Computed values

[HSE06 on r2SCAN geometries] non-crystalline Ga₂O₃, Ga atom (bonded to 5 O; 3.64 Å from the defect) at interstitial H (charge -1; as a hydroxyl; nearest metals Ga at 2.4 Å, Ga at 2.6 Å, Ga at 3.0 Å, Ga at 3.4 Å and Ga at 3.4 Å) (remark: such values missed their lab check; a learned potential made the glass; metals trap two of the electrons; includes a lasting rearrangement of the glass): ⁷¹Ga quadrupole coupling constant (C_Q) = -9.9 MHz
[LAK on r2SCAN geometries] InGaZnO₄ (amorphous, low density, 5.53 g/cm³), Ga atom (bonded to 4 O; to 5 O without the defect; 2.26 Å from the defect) at an O vacancy (charge +2; the missing O was bonded to 1 In, 1 Ga and 2 Zn; nearest metals Zn at 1.5 Å, Ga at 2.3 Å, In at 2.4 Å, Ga at 3.2 Å and Zn at 3.3 Å) (remark: such values missed their lab check; a learned potential made the glass; the sign means little, as η is near 1): ⁷¹Ga quadrupole coupling constant (C_Q) = -13.8 MHz
[LAK on r2SCAN geometries] amorphous In-Ga-Zn oxide (In:Ga:Zn = 2:3:1), Ga atom (bonded to 5 O; to 4 O without the defect; 2.60 Å from the defect) at interstitial H (charge +1; as a hydroxyl; nearest metals Ga at 2.6 Å, Ga at 2.6 Å, In at 2.7 Å, Zn at 2.8 Å and Ga at 2.8 Å) (remark: such values missed their lab check; a learned potential made the glass; includes a lasting rearrangement of the glass): ⁷¹Ga quadrupole coupling constant (C_Q) = 34.0 MHz
[r2SCAN with semicore states] a-Ga-Zn-O (cation ratio Ga:Zn = 1:1), Ga atom (bonded to 4 O at 1.82 to 1.91 Å) (the lower in coupling of 2 such), defect-free, quenched sample 3 (remark: such values missed their lab check; a learned potential made the glass): ⁷¹Ga quadrupole coupling constant (C_Q) = 17.7 MHz
[r2SCAN with semicore states] amorphous In-Ga oxide (In:Ga = 1:5), Ga atom (bonded to 4 O at 1.79 to 1.91 Å), defect-free, quenched sample 8 (remark: such values missed their lab check; a learned potential made the glass): ⁷¹Ga quadrupole coupling constant (C_Q) = -22.6 MHz
[HSE06 on r2SCAN geometries] non-crystalline In–Ga–Zn oxide with [In]:[Ga]:[Zn] = 1:2:1, Ga atom (bonded to 4 O; 3.77 Å from the defect) at an O vacancy holding one H (charge -1; as H on metal; the missing O was bonded to 2 In and 1 Ga; nearest metals Zn at 1.6 Å, Ga at 1.7 Å, In at 2.3 Å, In at 2.5 Å and In at 3.7 Å) (remark: such values missed their lab check; a learned potential made the glass; metals trap two of the electrons, and in HSE06 such forms are almost never as stable as charge +1): ⁷¹Ga quadrupole coupling constant (C_Q) = -15.0 MHz
[r²SCAN] non-crystalline In–Ga–Zn oxide with [In]:[Ga]:[Zn] = 1:3:2, Ga atom (bonded to 4 O; 3.68 Å from the defect) at interstitial H (charge +1; as a hydroxyl; nearest metals Ga at 2.4 Å, In at 2.6 Å, Ga at 2.7 Å, Zn at 2.9 Å and Ga at 3.2 Å) (remark: such values missed their lab check; a learned potential made the glass): ⁷¹Ga quadrupole coupling constant (C_Q) = 22.4 MHz, EFG asymmetry parameter η = 0.54
[LAK on r2SCAN geometries] amorphous In-Ga-Zn oxide (In:Ga:Zn = 3:2:1), Ga atom (bonded to 5 O at 1.87 to 2.17 Å), defect-free, quenched sample 6 (remark: such values missed their lab check; a learned potential made the glass; the sign means little, as η is near 1): ⁷¹Ga quadrupole coupling constant (C_Q) = 13.5 MHz
[HSE06 on r2SCAN geometries] a-Ga-Zn-O (cation ratio Ga:Zn = 2:1), Ga atom (bonded to 5 O; 3.29 Å from the defect) at an O vacancy holding two H (charge +2; as one H on metal and a hydroxyl; the missing O was bonded to 2 Ga and 1 Zn; nearest metals Ga at 1.7 Å, Zn at 2.0 Å, Ga at 2.5 Å, Zn at 2.9 Å and Ga at 3.1 Å) (remark: such values missed their lab check; a learned potential made the glass; includes a lasting rearrangement of the glass): ⁷¹Ga quadrupole coupling constant (C_Q) = 16.4 MHz
[r²SCAN] a-Ga-Zn-O (cation ratio Ga:Zn = 1:2), Ga atom (bonded to 4 O; 3.53 Å from the defect) at interstitial H (charge -1; as H on metal; nearest metals Zn at 1.7 Å, Ga at 1.7 Å, Zn at 2.7 Å, Zn at 3.0 Å and Zn at 3.1 Å) (remark: such values missed their lab check; a learned potential made the glass; usually not the lowest form at this charge): ⁷¹Ga quadrupole coupling constant (C_Q) = 4.8 MHz, EFG asymmetry parameter η = 0.61
[r2SCAN with semicore states] non-crystalline In–Ga–Zn oxide with [In]:[Ga]:[Zn] = 1:4:1, Ga atom (bonded to 4 O at 1.81 to 1.90 Å) (the 3rd highest in coupling of 3 such), defect-free, quenched sample 6 (remark: such values missed their lab check; a learned potential made the glass; the sign means little, as η is near 1): ⁷¹Ga quadrupole coupling constant (C_Q) = -18.4 MHz
[HSE06 on r2SCAN geometries] a-Ga-Zn-O (cation ratio Ga:Zn = 5:1), Ga atom (bonded to 4 O; 3.58 Å from the defect) at an O vacancy holding one H (charge -1; as H on metal; the missing O was bonded to 3 Ga and 1 Zn; nearest metals Ga at 1.6 Å, Ga at 1.7 Å, Ga at 2.3 Å, Zn at 2.6 Å and Ga at 3.4 Å) (remark: such values missed their lab check; a learned potential made the glass; metals trap two of the electrons): ⁷¹Ga quadrupole coupling constant (C_Q) = 21.5 MHz
[LAK on r2SCAN geometries] a-In-Ga-O (cation ratio In:Ga = 2:1), Ga atom (bonded to 5 O at 1.84 to 2.09 Å), defect-free, quenched sample 4 (remark: such values missed their lab check; a learned potential made the glass): ⁷¹Ga quadrupole coupling constant (C_Q) = 23.3 MHz
[r²SCAN] a-In-Ga-O (cation ratio In:Ga = 1:2), Ga atom (bonded to 4 O; 3.06 Å from the defect) at an O vacancy holding two H (charge 0; as two H on metals; the missing O was bonded to 1 In and 2 Ga; nearest metals Ga at 2.0 Å, Ga at 2.2 Å, In at 2.3 Å, Ga at 2.8 Å and Ga at 3.5 Å) (remark: such values missed their lab check; a learned potential made the glass): ⁷¹Ga quadrupole coupling constant (C_Q) = 20.4 MHz, EFG asymmetry parameter η = 0.26
[r²SCAN] non-crystalline In–Ga–Zn oxide with [In]:[Ga]:[Zn] = 1:3:6, Ga atom (with a share of the trapped electrons; neighbours O at 1.88, 1.94, 1.98 and 2.15 Å; nearest metal In at 2.59 Å; 2.0 Å from the defect) at an O vacancy holding one H (charge -1; as H on metal; the missing O was bonded to 1 In, 1 Ga and 2 Zn; nearest metals Zn at 1.9 Å, Zn at 2.0 Å, Ga at 2.0 Å, In at 2.2 Å and Zn at 2.8 Å) (remark: such values missed their lab check; a learned potential made the glass; it may ionize in a larger cell; metals trap two of the electrons, and in HSE06 such forms are almost never as stable as charge +1): ⁷¹Ga quadrupole coupling constant (C_Q) = -11.1 MHz, EFG asymmetry parameter η = 0.53
[r²SCAN] amorphous In-Ga oxide (In:Ga = 1:1), Ga atom (bonded to 4 O; to 5 O without the defect; 2.31 Å from the defect) at an O vacancy (charge +2; the missing O was bonded to 3 In and 1 Ga; nearest metals In at 2.0 Å, In at 2.1 Å, Ga at 2.3 Å, In at 2.5 Å and Ga at 3.3 Å) (remark: such values missed their lab check; a learned potential made the glass): ⁷¹Ga quadrupole coupling constant (C_Q) = 31.1 MHz, EFG asymmetry parameter η = 0.47